First-principles data

When MnFeB2 (space group Pmc21) is calculated with PBEsol, the formation energy from the elements is -0.49 eV/atom.
When Ti8N5 (space group P-4m2) is calculated with r2SCAN, the formation energy from the elements is -1.61 eV/atom.
We ran PBEsol on AuAg2In2 (space group Aea2) and found that its formation energy from the elements is 0.03 eV/atom.
When RhCoAl2 (space group P4/mmm) is calculated with r²SCAN+rVV10 (remark: doubtful: it includes the strain energy of another functional's geometry), the formation energy from the elements is -0.86 eV/atom.
We ran vdW-DF2 on Ag2NiGeO4 (space group Pmm2) (remark: doubtful: it includes the strain energy of another functional's geometry) and found that its formation energy from the elements is -0.83 eV/atom.
We ran PBEsol on tantalum disilicide (TaSi2) (space group P6/mmm) and found that its formation energy from the elements is -0.08 eV/atom. Experimentally, TaSi2 (hexagonal, P6222) has a formation enthalpy of -119.2 kJ/mol, or -0.4118 eV/atom.
When SiGe3 (space group P3m1) is calculated with PBEsol+SOC (remark: doubtful: it includes the strain energy of another functional's geometry), the formation energy from the elements is 0.02 eV/atom.
We ran PBEsol on manganese(II) selenide (MnSe) (space group Fm-3m) (remark: not the ground state; doubtful) and found that its formation energy from the elements is -0.26 eV/atom. As measured, it has a formation enthalpy of -149 kJ/mol, or -0.772 eV/atom (cubic, 298 K).
We ran LDA on MnRhSb6 (space group C2/m) (remark: doubtful: it includes the strain energy of another functional's geometry) and found that its formation energy from the elements is -0.11 eV/atom.
We ran PBE+D3(BJ) on NbSnS3Se (space group P3m1) and found that its formation energy from the elements is -0.73 eV/atom.
We ran PBEsol on Gd2Au2GaBi (space group P-6m2) and found that its formation energy from the elements is -0.68 eV/atom.
When MoFe3B3 (space group Cmcm) is calculated with PBE, the formation energy from the elements is -0.30 eV/atom.